Calculated properties

Compound	Space group	Case	Theory	Result
diaspore-type HGaO$_2$	-	under uniaxial strain of +1.5% in the [010] direction	DFT-PBEsol	hole effective mass (harmonic mean over directions) 2.629 m_e; strain energy 1.354 meV per atom; longitudinal stress in uniaxial tension (+) or compression (−) 3.836 GPa
PbCdS2O6	Pm	-	DFT-PBEsol	hole effective mass (harmonic mean over directions) 1.587 m_e
BiLiK$_2$Cl$_6$	P4/mmm	-	DFT (LDA)	hole effective mass (harmonic mean over directions) 0.183 m_e
Bi3SbTe6	-	sheet, +3% biaxial strain in its plane	PBE+D3	hole effective mass (harmonic mean over directions) 0.499 m_e